Relaxed structures from a DFT study of these cases:
- tricarbonyl(trimethylenemethane)ruthenium adsorbed on a full inhibitor layer of p-toluidine (bound by toluidine → C7H8N* + ½ H2; 1.9 per nm²) on bare Ru(0001)
- the reaction Ru(tmm)(CO)3 → Ru(tmm)(CO)2* + CO* (Ru(tmm)(CO)3 = tricarbonyl(trimethylenemethane)ruthenium) at a full inhibitor layer of p-toluidine (bound by toluidine → C7H8N* + ½ H2; 1.9 per nm²) on bare Ru(0001)
- the reaction Ru(tmm)(CO)3 → C7H5O3Ru* + H* (by C-H scission; Ru(tmm)(CO)3 = tricarbonyl(trimethylenemethane)ruthenium) at a full inhibitor layer of p-toluidine (bound by toluidine → C7H8N* + ½ H2; 1.9 per nm²) on bare Ru(0001)
- the reaction [C7H8N]* + Ru(tmm)(CO)3 → [C7H8N]Ru(tmm)(CO)2* + CO (Ru(tmm)(CO)3 = tricarbonyl(trimethylenemethane)ruthenium) at a full inhibitor layer of p-toluidine (bound by toluidine → C7H8N* + ½ H2; 1.9 per nm²) on bare Ru(0001)
- tricarbonyl(trimethylenemethane)ruthenium adsorbed on a full inhibitor layer of p-toluidine (bound by toluidine → C7H8N* + ½ H2; 1.9 per nm²), less one molecule per cell, on bare Ru(0001)
- the reaction Ru(tmm)(CO)3 → Ru(tmm)(CO)2* + CO* (Ru(tmm)(CO)3 = tricarbonyl(trimethylenemethane)ruthenium) at a full inhibitor layer of p-toluidine (bound by toluidine → C7H8N* + ½ H2; 1.9 per nm²), less one molecule per cell, on bare Ru(0001)

They can include metastable forms and reference structures, such as a clean host or a free molecule. Learned potentials proposed many of the starting structures, and made any amorphous part.

A slab (C28H30N3O3Ru101), relaxed in r2SCAN+rVV10 with the first 50 atoms held:
165
Lattice="13.485 0 0 -6.7425 11.6784 0 0 0 27.5" pbc="T T F"
Ru 0 1.557 6
Ru 2.697 1.557 6
Ru 5.394 1.557 6
Ru 8.091 1.557 6
Ru 10.788 1.557 6
Ru -1.349 3.893 6
Ru 1.348 3.893 6
Ru 4.045 3.893 6
Ru 6.742 3.893 6
Ru 9.439 3.893 6
Ru -2.697 6.229 6
Ru 0 6.229 6
Ru 2.697 6.229 6
Ru 5.394 6.229 6
Ru 8.091 6.229 6
Ru -4.046 8.564 6
Ru -1.349 8.564 6
Ru 1.348 8.564 6
Ru 4.045 8.564 6
Ru 6.742 8.564 6
Ru -5.394 10.9 6
Ru -2.697 10.9 6
Ru 0 10.9 6
Ru 2.697 10.9 6
Ru 5.394 10.9 6
Ru 1.348 0.779 8.126
Ru 4.045 0.779 8.126
Ru 6.742 0.779 8.126
Ru 9.439 0.779 8.126
Ru 12.136 0.779 8.126
Ru 0 3.114 8.126
Ru 2.697 3.114 8.126
Ru 5.394 3.114 8.126
Ru 8.091 3.114 8.126
Ru 10.788 3.114 8.126
Ru -1.349 5.45 8.126
Ru 1.348 5.45 8.126
Ru 4.045 5.45 8.126
Ru 6.742 5.45 8.126
Ru 9.439 5.45 8.126
Ru -2.697 7.786 8.126
Ru 0 7.786 8.126
Ru 2.697 7.786 8.126
Ru 5.394 7.786 8.126
Ru 8.091 7.786 8.126
Ru -4.046 10.121 8.126
Ru -1.349 10.121 8.126
Ru 1.348 10.121 8.126
Ru 4.045 10.121 8.126
Ru 6.742 10.121 8.126
Ru 8.084 1.569 10.22
Ru -1.341 3.897 10.247
Ru 1.348 3.891 10.248
Ru -2.709 6.222 10.237
Ru 0.001 6.2 10.23
Ru 2.69 6.228 10.238
Ru 5.409 6.224 10.207
Ru -1.351 8.549 10.227
Ru 1.369 8.578 10.233
Ru 6.736 8.57 10.219
Ru -5.384 10.897 10.246
Ru 5.391 10.904 10.234
Ru -0.001 1.574 10.265
Ru 2.705 1.566 10.259
Ru 5.386 1.572 10.252
Ru 10.788 1.572 10.252
Ru 4.035 3.885 10.254
Ru 6.741 3.89 10.26
Ru 9.441 3.898 10.258
Ru 8.084 6.239 10.261
Ru -4.072 8.561 10.268
Ru 4.064 8.562 10.255
Ru -2.692 10.899 10.253
Ru -0.002 10.906 10.264
Ru 2.704 10.91 10.268
Ru 0.055 7.782 12.242
Ru 4.02 0.747 12.341
Ru 1.341 0.837 12.297
Ru 6.713 0.778 12.308
Ru 9.457 0.802 12.295
Ru 12.138 0.81 12.306
Ru -0.023 3.128 12.284
Ru 2.724 3.109 12.293
Ru 5.347 3.107 12.304
Ru 10.79 3.151 12.292
Ru 4.046 5.439 12.284
Ru 6.737 5.471 12.293
Ru 9.426 5.465 12.287
Ru -2.68 7.827 12.284
Ru 2.718 7.806 12.265
Ru -1.331 10.021 12.311
Ru 1.388 10.13 12.347
Ru 6.779 10.098 12.303
Ru -4.021 10.194 12.332
Ru 8.092 3.156 12.383
Ru -1.363 5.431 12.425
Ru 1.357 5.435 12.391
Ru 5.368 7.712 12.361
Ru 4.065 10.081 12.366
Ru 8.101 7.804 12.583
C 5.457 10.703 13.808
C 5.163 6.365 14.071
N -1.934 8.54 14.125
N -3.265 11.27 14.065
H 0.888 0.205 14.153
H 4.248 5.658 14.153
H 6.037 5.681 14.241
C -1.065 7.447 14.314
C 8.145 0.101 14.414
O 12.151 0.172 14.351
C 6.867 0.772 14.424
C 9.359 0.873 14.425
C 6.847 2.212 14.414
C 9.291 2.306 14.384
C 0.325 7.715 14.385
C 8.607 7.726 14.352
H -2.461 10.775 14.447
C 8.046 3.003 14.541
C -0.571 5.017 14.535
C -1.533 6.076 14.5
C 1.274 6.632 14.457
N 1.447 10.42 14.474
C 0.87 5.277 14.563
Ru 6.202 8.947 14.618
H 5.909 2.689 14.714
H 10.195 2.85 14.679
H 3.457 8.511 14.736
H 0.613 8.712 14.697
H 2.394 10.149 14.74
H 10.253 0.413 14.823
H 2.27 6.872 14.814
H -2.704 8.554 14.792
H 6.032 0.235 14.855
H 1.721 3.319 14.938
H -0.891 4.056 14.932
H -2.53 5.931 14.901
C 1.494 0.67 14.953
C 2.818 0.257 15.104
H 8.722 4.997 15.056
C 1.755 4.336 15.331
H 2.793 4.668 15.303
C 5.137 7.246 15.276
C 8.036 4.223 15.413
O -4.354 7.6 15.4
C 4.275 8.385 15.437
H 7.036 4.646 15.465
H -0.21 1.602 15.83
C 0.832 1.338 15.973
H 7.047 6.573 16.058
C 6.821 9.827 16.144
C 6.234 7.273 16.159
C 3.461 0.532 16.317
H 8.328 3.952 16.435
H 1.442 4.296 16.381
H 4.095 8.753 16.442
H 4.488 0.212 16.466
H 6.11 7.709 17.141
C 1.462 1.607 17.182
O 7.136 10.27 17.162
C 2.787 1.193 17.332
H -0.127 2.84 17.946
H 3.3 1.382 18.27
C 0.721 2.258 18.311
H 1.369 2.921 18.888
H 0.328 1.506 19.001

A slab (C21H24N3Ru100), relaxed in r2SCAN+rVV10 with the first 50 atoms held:
148
Lattice="13.485 0 0 -6.7425 11.6784 0 0 0 25" pbc="T T F"
Ru 0 1.557 6
Ru 2.697 1.557 6
Ru 5.394 1.557 6
Ru 8.091 1.557 6
Ru 10.788 1.557 6
Ru -1.349 3.893 6
Ru 1.348 3.893 6
Ru 4.045 3.893 6
Ru 6.742 3.893 6
Ru 9.439 3.893 6
Ru -2.697 6.229 6
Ru 0 6.229 6
Ru 2.697 6.229 6
Ru 5.394 6.229 6
Ru 8.091 6.229 6
Ru -4.046 8.564 6
Ru -1.349 8.564 6
Ru 1.348 8.564 6
Ru 4.045 8.564 6
Ru 6.742 8.564 6
Ru -5.394 10.9 6
Ru -2.697 10.9 6
Ru 0 10.9 6
Ru 2.697 10.9 6
Ru 5.394 10.9 6
Ru 1.348 0.779 8.126
Ru 4.045 0.779 8.126
Ru 6.742 0.779 8.126
Ru 9.439 0.779 8.126
Ru 12.136 0.779 8.126
Ru 0 3.114 8.126
Ru 2.697 3.114 8.126
Ru 5.394 3.114 8.126
Ru 8.091 3.114 8.126
Ru 10.788 3.114 8.126
Ru -1.349 5.45 8.126
Ru 1.348 5.45 8.126
Ru 4.045 5.45 8.126
Ru 6.742 5.45 8.126
Ru 9.439 5.45 8.126
Ru -2.697 7.786 8.126
Ru 0 7.786 8.126
Ru 2.697 7.786 8.126
Ru 5.394 7.786 8.126
Ru 8.091 7.786 8.126
Ru -4.046 10.121 8.126
Ru -1.349 10.121 8.126
Ru 1.348 10.121 8.126
Ru 4.045 10.121 8.126
Ru 6.742 10.121 8.126
Ru 8.09 1.568 10.22
Ru 10.788 1.562 10.242
Ru 1.348 3.887 10.248
Ru 9.436 3.895 10.243
Ru 0.003 6.218 10.221
Ru 8.086 6.232 10.247
Ru -1.353 8.553 10.249
Ru -2.711 10.903 10.235
Ru 0.008 10.908 10.248
Ru 5.397 10.899 10.237
Ru -0.005 1.562 10.258
Ru 2.699 1.562 10.264
Ru 5.384 1.569 10.253
Ru -1.342 3.89 10.261
Ru 4.042 3.894 10.262
Ru 6.738 3.886 10.258
Ru -2.694 6.231 10.267
Ru 2.7 6.232 10.26
Ru 5.395 6.222 10.262
Ru -4.054 8.559 10.26
Ru 1.364 8.568 10.253
Ru 4.046 8.559 10.26
Ru 6.745 8.564 10.253
Ru -5.396 10.891 10.251
Ru 2.695 10.903 10.253
Ru -1.339 10.118 12.248
Ru 4.015 0.725 12.342
Ru 1.315 0.803 12.327
Ru 6.719 0.776 12.305
Ru 9.483 0.78 12.307
Ru 12.137 0.779 12.273
Ru -0.029 3.082 12.303
Ru 2.736 3.118 12.298
Ru 5.343 3.134 12.319
Ru 10.802 3.105 12.293
Ru -1.373 5.421 12.34
Ru 4.081 5.444 12.303
Ru 6.733 5.48 12.303
Ru 9.399 5.475 12.282
Ru 0.014 7.81 12.289
Ru 2.753 7.795 12.312
Ru 5.4 7.778 12.311
Ru 8.067 7.78 12.301
Ru 4.097 10.1 12.287
Ru 6.709 10.087 12.293
Ru -4.037 10.154 12.334
Ru 8.097 3.151 12.374
Ru 1.373 5.426 12.353
Ru -2.717 7.793 12.351
Ru 1.38 10.126 12.351
H -5.929 11.64 14.049
N -3.292 11.169 14.067
C 8.185 0.062 14.426
C 6.899 0.734 14.421
C 6.849 2.175 14.393
C 9.291 2.299 14.421
C -0.064 4.889 14.431
C -1.351 7.031 14.431
C 1.146 7.009 14.37
C -0.092 7.741 14.411
C 9.39 0.859 14.453
C 8.034 2.99 14.523
C -1.329 5.582 14.484
C 1.204 5.574 14.499
N -2.494 7.781 14.472
N 1.457 10.376 14.478
H -2.559 10.642 14.541
H 2.05 7.561 14.649
H 5.902 2.64 14.684
H 10.185 2.858 14.71
H -0.06 3.837 14.721
H 2.392 10.058 14.737
H 10.294 0.407 14.85
C 1.412 0.613 14.75
H -3.286 7.225 14.791
H -0.072 8.758 14.784
H 6.07 0.188 14.856
H -2.187 5.073 14.913
C 2.747 0.265 14.998
H 2.433 3.883 15.041
H 7.045 4.839 15.027
H 8.805 4.933 15.041
H 3.292 5.43 15.006
C 7.955 4.285 15.282
C 2.341 4.951 15.264
H -0.345 1.623 15.423
C 0.701 1.417 15.64
C 3.346 0.76 16.164
H 2.183 5.059 16.345
H 4.382 0.517 16.38
H 7.957 4.101 16.364
C 1.294 1.917 16.791
C 2.629 1.566 17.034
H -0.249 3.346 17.252
C 0.524 2.766 17.76
H 3.118 1.94 17.927
H 1.18 3.462 18.285
H 0.028 2.153 18.518

A slab (C28H30N3O3Ru101), relaxed in r2SCAN+rVV10 with the first 50 atoms held:
165
Lattice="13.485 0 0 -6.7425 11.6784 0 0 0 27.5" pbc="T T F"
Ru 0 1.557 6
Ru 2.697 1.557 6
Ru 5.394 1.557 6
Ru 8.091 1.557 6
Ru 10.788 1.557 6
Ru -1.349 3.893 6
Ru 1.348 3.893 6
Ru 4.045 3.893 6
Ru 6.742 3.893 6
Ru 9.439 3.893 6
Ru -2.697 6.229 6
Ru 0 6.229 6
Ru 2.697 6.229 6
Ru 5.394 6.229 6
Ru 8.091 6.229 6
Ru -4.046 8.564 6
Ru -1.349 8.564 6
Ru 1.348 8.564 6
Ru 4.045 8.564 6
Ru 6.742 8.564 6
Ru -5.394 10.9 6
Ru -2.697 10.9 6
Ru 0 10.9 6
Ru 2.697 10.9 6
Ru 5.394 10.9 6
Ru 1.348 0.779 8.126
Ru 4.045 0.779 8.126
Ru 6.742 0.779 8.126
Ru 9.439 0.779 8.126
Ru 12.136 0.779 8.126
Ru 0 3.114 8.126
Ru 2.697 3.114 8.126
Ru 5.394 3.114 8.126
Ru 8.091 3.114 8.126
Ru 10.788 3.114 8.126
Ru -1.349 5.45 8.126
Ru 1.348 5.45 8.126
Ru 4.045 5.45 8.126
Ru 6.742 5.45 8.126
Ru 9.439 5.45 8.126
Ru -2.697 7.786 8.126
Ru 0 7.786 8.126
Ru 2.697 7.786 8.126
Ru 5.394 7.786 8.126
Ru 8.091 7.786 8.126
Ru -4.046 10.121 8.126
Ru -1.349 10.121 8.126
Ru 1.348 10.121 8.126
Ru 4.045 10.121 8.126
Ru 6.742 10.121 8.126
Ru 0 1.559 10.244
Ru 8.096 1.56 10.22
Ru 10.791 1.561 10.249
Ru -1.347 3.89 10.244
Ru 1.347 3.895 10.23
Ru 4.042 3.896 10.25
Ru 9.441 3.895 10.242
Ru -0.002 6.226 10.22
Ru 2.712 6.231 10.245
Ru 5.388 6.212 10.241
Ru -5.401 10.904 10.222
Ru 5.393 10.901 10.239
Ru 2.699 1.552 10.255
Ru 5.396 1.558 10.254
Ru 6.739 3.904 10.253
Ru -2.697 6.23 10.259
Ru 8.077 6.229 10.273
Ru -4.045 8.556 10.257
Ru -1.35 8.555 10.258
Ru 1.353 8.566 10.255
Ru 4.048 8.568 10.259
Ru 6.747 8.566 10.262
Ru -2.702 10.904 10.253
Ru 0.011 10.903 10.258
Ru 2.696 10.901 10.261
Ru 1.334 0.85 12.335
Ru 4.066 0.794 12.34
Ru 6.749 0.774 12.296
Ru 9.515 0.767 12.339
Ru 12.164 0.801 12.282
Ru -0.022 3.124 12.278
Ru 2.71 3.145 12.286
Ru 5.393 3.114 12.301
Ru 8.095 3.132 12.343
Ru 10.799 3.084 12.284
Ru -1.388 5.391 12.342
Ru 1.362 5.452 12.329
Ru 9.394 5.464 12.282
Ru -2.713 7.78 12.349
Ru -0.001 7.788 12.294
Ru 2.715 7.803 12.289
Ru 5.395 7.772 12.331
Ru 8.106 7.761 12.299
Ru -4.032 10.122 12.295
Ru -1.344 10.121 12.279
Ru 1.37 10.099 12.35
Ru 4.061 10.088 12.278
Ru 6.729 10.129 12.344
Ru 4.069 5.474 12.446
Ru 6.757 5.471 12.38
H 4.067 3.91 13.373
C 5.25 6.258 13.925
H 5.244 7.457 14.065
C -0.304 4.727 14.337
C 2.731 0.129 14.427
C 0.251 0.192 14.354
C 6.998 0.721 14.421
C 9.539 2.037 14.362
C 7.091 2.157 14.428
C 1.056 6.767 14.436
C -1.425 6.942 14.43
C -0.129 7.586 14.425
C -5.343 9.706 14.39
C -4.063 10.362 14.413
C 1.471 11.615 14.429
C 9.491 0.612 14.47
N 3.949 0.732 14.473
C 1.497 0.883 14.466
C 8.347 2.851 14.479
C 1.004 5.335 14.464
C -1.501 5.499 14.47
N -2.547 7.716 14.474
N 1.375 10.257 14.471
C 6.896 10.428 14.474
H 12.841 0.751 14.647
H 10.48 2.521 14.647
H -0.367 3.671 14.625
H 3.841 1.709 14.744
H 2.246 3.6 14.695
H 8.137 8.661 14.698
H 6.1 0.263 14.821
H 6.213 2.71 14.756
H -3.344 7.149 14.765
H 1.989 7.232 14.766
H -0.063 8.592 14.827
H -3.212 9.82 14.81
H 2.262 9.853 14.776
H 10.336 0.074 14.877
H 1.518 1.877 14.892
H -2.384 5.047 14.899
H 9.376 4.662 14.956
H 7.641 4.775 15.095
C 2.022 4.541 15.212
H 5.48 8.94 15.183
H 4.909 10.585 15.235
C 8.482 4.117 15.266
H 2.948 5.097 15.282
C 5.705 5.86 15.251
C 5.791 9.961 15.371
H 4.541 4.042 15.609
H 6.839 7.674 15.685
C 5.269 4.726 16.03
C 6.518 6.724 16.085
H 1.669 4.301 16.22
H 8.564 3.908 16.341
H 6.093 10.042 16.421
H 6.015 4.248 16.656
H 7.272 6.235 16.694
Ru 4.561 6.58 17.039
C 4.027 8.403 17.262
O 3.62 9.463 17.457
C 2.823 6.082 17.675
O 1.828 5.825 18.188
C 5.412 6.318 18.686
O 5.947 6.21 19.696

A slab (C28H30N3O3Ru101), relaxed in r2SCAN+rVV10 with the first 50 atoms held:
165
Lattice="13.485 0 0 -6.7425 11.6784 0 0 0 27.5" pbc="T T F"
Ru 0 1.557 6
Ru 2.697 1.557 6
Ru 5.394 1.557 6
Ru 8.091 1.557 6
Ru 10.788 1.557 6
Ru -1.349 3.893 6
Ru 1.348 3.893 6
Ru 4.045 3.893 6
Ru 6.742 3.893 6
Ru 9.439 3.893 6
Ru -2.697 6.229 6
Ru 0 6.229 6
Ru 2.697 6.229 6
Ru 5.394 6.229 6
Ru 8.091 6.229 6
Ru -4.046 8.564 6
Ru -1.349 8.564 6
Ru 1.348 8.564 6
Ru 4.045 8.564 6
Ru 6.742 8.564 6
Ru -5.394 10.9 6
Ru -2.697 10.9 6
Ru 0 10.9 6
Ru 2.697 10.9 6
Ru 5.394 10.9 6
Ru 1.348 0.779 8.126
Ru 4.045 0.779 8.126
Ru 6.742 0.779 8.126
Ru 9.439 0.779 8.126
Ru 12.136 0.779 8.126
Ru 0 3.114 8.126
Ru 2.697 3.114 8.126
Ru 5.394 3.114 8.126
Ru 8.091 3.114 8.126
Ru 10.788 3.114 8.126
Ru -1.349 5.45 8.126
Ru 1.348 5.45 8.126
Ru 4.045 5.45 8.126
Ru 6.742 5.45 8.126
Ru 9.439 5.45 8.126
Ru -2.697 7.786 8.126
Ru 0 7.786 8.126
Ru 2.697 7.786 8.126
Ru 5.394 7.786 8.126
Ru 8.091 7.786 8.126
Ru -4.046 10.121 8.126
Ru -1.349 10.121 8.126
Ru 1.348 10.121 8.126
Ru 4.045 10.121 8.126
Ru 6.742 10.121 8.126
Ru 0 1.559 10.244
Ru 8.097 1.56 10.221
Ru 10.791 1.562 10.249
Ru -1.347 3.889 10.244
Ru 1.348 3.894 10.23
Ru 9.441 3.894 10.242
Ru -0.001 6.226 10.219
Ru 2.712 6.231 10.245
Ru 5.388 6.213 10.24
Ru -5.402 10.904 10.222
Ru 5.393 10.901 10.239
Ru 2.699 1.552 10.255
Ru 5.397 1.558 10.254
Ru 4.043 3.896 10.25
Ru 6.74 3.904 10.254
Ru -2.696 6.23 10.259
Ru 8.077 6.229 10.273
Ru -4.045 8.556 10.257
Ru -1.349 8.555 10.259
Ru 1.353 8.566 10.255
Ru 4.048 8.567 10.259
Ru 6.747 8.566 10.262
Ru -2.701 10.905 10.253
Ru 0.011 10.903 10.258
Ru 2.697 10.901 10.26
Ru 1.335 0.849 12.334
Ru 4.067 0.794 12.34
Ru 6.749 0.774 12.296
Ru 9.515 0.766 12.339
Ru 12.164 0.802 12.282
Ru -0.021 3.123 12.279
Ru 2.711 3.145 12.286
Ru 5.392 3.115 12.301
Ru 8.097 3.131 12.345
Ru 10.8 3.084 12.284
Ru -1.388 5.393 12.339
Ru 1.364 5.45 12.328
Ru 9.394 5.463 12.281
Ru -2.714 7.779 12.349
Ru -0.001 7.79 12.296
Ru 2.715 7.805 12.289
Ru 5.394 7.773 12.332
Ru 8.106 7.761 12.299
Ru -4.031 10.122 12.295
Ru -1.344 10.122 12.279
Ru 1.37 10.098 12.348
Ru 4.062 10.087 12.278
Ru 6.729 10.129 12.348
Ru 4.068 5.474 12.447
Ru 6.758 5.471 12.38
H 4.062 3.91 13.375
C 5.254 6.259 13.922
H 5.247 7.459 14.067
C -0.289 4.736 14.335
C 2.735 0.132 14.427
C 0.254 0.191 14.358
C 7.002 0.713 14.42
C 9.546 2.025 14.366
C 7.098 2.151 14.421
C 1.051 6.79 14.428
C -1.432 6.94 14.429
C -0.143 7.597 14.425
C -5.337 9.707 14.385
C -4.057 10.365 14.411
C 1.474 11.606 14.429
C 9.495 0.6 14.469
N 3.952 0.736 14.473
C 1.5 0.884 14.466
C 8.356 2.842 14.48
C 1.013 5.355 14.462
C -1.493 5.496 14.466
N -2.56 7.704 14.475
N 1.377 10.249 14.471
C 6.901 10.428 14.478
H -0.342 3.679 14.622
H 12.844 0.75 14.651
H 3.843 1.714 14.742
H 10.488 2.507 14.652
H 6.22 2.705 14.749
H 2.255 3.627 14.735
H 8.146 8.662 14.694
H 6.104 0.259 14.825
H -3.354 7.127 14.759
H 1.979 7.264 14.756
H -0.085 8.601 14.832
H -3.207 9.824 14.813
H 2.267 9.844 14.767
H 10.342 0.057 14.869
H 1.521 1.881 14.888
H -2.372 5.035 14.894
H 9.42 4.613 15.012
H 7.685 4.789 15.067
C 2.031 4.58 15.229
C 5.724 5.853 15.24
H 5.471 8.948 15.19
C 8.493 4.102 15.276
H 2.958 5.138 15.287
H 4.938 10.606 15.302
C 5.81 9.958 15.393
H 4.553 4.042 15.597
H 6.858 7.666 15.675
C 5.294 4.714 16.013
C 6.55 6.71 16.071
H 1.676 4.365 16.241
H 8.517 3.889 16.353
H 6.144 10.006 16.435
H 6.046 4.221 16.62
H 7.322 6.218 16.654
Ru 4.622 6.554 17.071
C 4.145 8.379 17.389
C 2.885 6.071 17.726
O 3.794 9.442 17.655
O 1.897 5.819 18.256
C 5.504 6.208 18.683
O 6.063 6.033 19.67

A slab (C28H30N3O3Ru101), relaxed in r2SCAN+rVV10 with the first 50 atoms held:
165
Lattice="13.485 0 0 -6.7425 11.6784 0 0 0 27.5" pbc="T T F"
Ru 0 1.557 6
Ru 2.697 1.557 6
Ru 5.394 1.557 6
Ru 8.091 1.557 6
Ru 10.788 1.557 6
Ru -1.349 3.893 6
Ru 1.348 3.893 6
Ru 4.045 3.893 6
Ru 6.742 3.893 6
Ru 9.439 3.893 6
Ru -2.697 6.229 6
Ru 0 6.229 6
Ru 2.697 6.229 6
Ru 5.394 6.229 6
Ru 8.091 6.229 6
Ru -4.046 8.564 6
Ru -1.349 8.564 6
Ru 1.348 8.564 6
Ru 4.045 8.564 6
Ru 6.742 8.564 6
Ru -5.394 10.9 6
Ru -2.697 10.9 6
Ru 0 10.9 6
Ru 2.697 10.9 6
Ru 5.394 10.9 6
Ru 1.348 0.779 8.126
Ru 4.045 0.779 8.126
Ru 6.742 0.779 8.126
Ru 9.439 0.779 8.126
Ru 12.136 0.779 8.126
Ru 0 3.114 8.126
Ru 2.697 3.114 8.126
Ru 5.394 3.114 8.126
Ru 8.091 3.114 8.126
Ru 10.788 3.114 8.126
Ru -1.349 5.45 8.126
Ru 1.348 5.45 8.126
Ru 4.045 5.45 8.126
Ru 6.742 5.45 8.126
Ru 9.439 5.45 8.126
Ru -2.697 7.786 8.126
Ru 0 7.786 8.126
Ru 2.697 7.786 8.126
Ru 5.394 7.786 8.126
Ru 8.091 7.786 8.126
Ru -4.046 10.121 8.126
Ru -1.349 10.121 8.126
Ru 1.348 10.121 8.126
Ru 4.045 10.121 8.126
Ru 6.742 10.121 8.126
Ru 8.093 1.565 10.222
Ru -1.343 3.889 10.249
Ru 1.354 3.892 10.241
Ru 9.439 3.896 10.243
Ru 0.008 6.225 10.217
Ru -5.404 10.898 10.218
Ru -2.697 10.902 10.25
Ru 5.392 10.899 10.243
Ru 2.699 1.549 10.261
Ru -0.006 1.555 10.253
Ru 5.389 1.563 10.253
Ru 10.788 1.562 10.254
Ru 4.044 3.895 10.254
Ru 6.743 3.888 10.257
Ru -2.698 6.236 10.263
Ru 2.696 6.232 10.253
Ru 5.395 6.228 10.27
Ru 8.088 6.228 10.256
Ru -4.046 8.55 10.259
Ru -1.352 8.557 10.267
Ru 1.358 8.562 10.253
Ru 4.047 8.56 10.256
Ru 6.748 8.563 10.258
Ru 0.005 10.899 10.255
Ru 2.692 10.901 10.263
Ru 1.329 0.814 12.313
Ru 6.723 0.771 12.299
Ru 9.48 0.775 12.312
Ru 12.137 0.805 12.293
Ru -0.016 3.104 12.29
Ru 2.737 3.133 12.278
Ru 5.357 3.148 12.305
Ru 10.815 3.1 12.29
Ru -1.369 5.42 12.285
Ru 4.084 5.445 12.301
Ru 6.731 5.475 12.302
Ru 9.397 5.467 12.28
Ru 8.084 7.732 12.314
Ru 0.002 7.797 12.301
Ru 2.749 7.793 12.308
Ru 5.375 7.753 12.303
Ru -4.03 10.107 12.278
Ru -1.348 10.119 12.286
Ru 4.053 10.082 12.279
Ru 4.038 0.793 12.353
Ru 8.105 3.144 12.372
Ru 1.385 5.416 12.384
Ru -2.712 7.771 12.393
Ru 1.372 10.112 12.354
Ru 6.711 10.11 12.364
C -5.334 9.521 14.342
C 2.614 0.028 14.416
C 8.157 0.026 14.429
C 6.876 0.698 14.419
C 6.833 2.136 14.386
C 9.271 2.26 14.428
C 0.134 4.783 14.36
C -1.183 5.392 14.408
C 1.186 6.984 14.384
C -0.097 7.637 14.42
C -4.093 10.26 14.378
C -6.622 11.592 14.426
C 1.332 0.696 14.46
N 3.8 0.7 14.468
C 9.367 0.821 14.458
C 8.015 2.953 14.521
C 1.336 5.556 14.524
C -1.293 6.826 14.455
C 6.868 10.157 14.511
N 1.427 10.34 14.473
H 8.21 8.465 14.626
H 12.684 0.421 14.724
H 5.886 2.604 14.67
H 10.163 2.811 14.731
H 0.19 3.731 14.651
H -3.226 6.725 14.713
N -2.508 7.448 14.658
H 2.052 7.591 14.666
H 2.355 10.016 14.748
H 6.019 0.168 14.816
H 3.636 1.664 14.762
H -1.993 4.812 14.842
H -0.14 8.638 14.833
H -3.219 9.775 14.795
H 10.258 0.376 14.891
H 1.296 1.692 14.891
H 7.031 4.8 15.043
H 5.749 8.389 15.022
H 4.797 9.877 15.019
H 2.639 3.937 15.076
H 8.793 4.882 15.087
H 3.425 5.517 15.052
C 7.934 4.236 15.301
C 2.493 4.998 15.302
C 5.778 9.456 15.271
H 5.939 9.555 16.35
H 7.921 4.031 16.379
H 2.315 5.101 16.38
C -1.272 2.492 16.652
H -0.44 5.971 16.809
H -2.802 5.15 16.864
Ru -2.507 8.022 16.905
C -1.607 9.675 16.888
O -1.04 10.667 17.037
C -4.206 8.771 17.107
O -0.333 2.756 17.215
O -5.217 9.226 17.436
C -0.727 6.731 17.525
C -3.024 5.933 17.583
H 0.082 7.296 17.973
H 9.511 5.843 18.095
C -1.935 6.563 18.26
C -2.312 7.707 19.046
H -1.531 8.294 19.512
H -3.257 7.684 19.575
